* Pt7ZnCu (P312): MS2 (remark: doubtful: it includes the strain energy of another functional's geometry) energy of mixing ΔE_mix (reference states: Pt7Cu2 and Pt7Zn2, both in space group P-31m) -13.49 meV per atom